Ti(CH3CH(CH3)O)2(NH) adsorbed on N/Ti-terminated TiN(100)
functional: rev-vdW-DF2
longest carbon-oxygen bond length in the adsorbate: 1.43 Å
Ti–N bond length in the adsorbate: 1.83 Å

Ru(acac)2(CO) adsorbed on Ru(10-11), acac: acetylacetonate
functional: rev-vdW-DF2
remark: some starts fell apart, so it may be short-lived
longest carbon-oxygen bond length in the adsorbate: 1.42 Å
C–H bond length in the adsorbate: 1.15 Å
Ru–C bond length in the adsorbate: 2.00 Å